Calculated properties

According to r2SCAN, Ba<sub>2</sub>Au<sub>6</sub>Ga (P-3m1, No. 164) has a DOS at the Fermi level of 0.34 per eV per atom. According to r2SCAN, Ta<sub>2</sub>CoAl<sub>3</sub> (R-3m, No. 166) has a D(E<sub>F</sub>) with spin-orbit interaction of 0.31 per eV per atom and an E<sub>coh</sub> with spin-orbit coupling of 5.51 eV/atom.